filled skutterudite YFe<sub>4</sub>P<sub>12</sub>; LDA; density of states within about 0.4 eV of the Fermi level: 0.535 states/eV per atom